- chalcopyrite CuAlTe₂, Au replacing Al, 1/10 substitution: HSE06 (remark: doubtful) substitution energy 2.19 eV